Computed values

According to vdW-DF2, the (112̄0) surface plane of MnPdS₂ in R3̄m (6.2 Å film) has a net spin moment of 0.78 μB per atom.

According to LDA, Ru₂Co in P3̄m1 has a net spin moment of 0.17 μB per atom.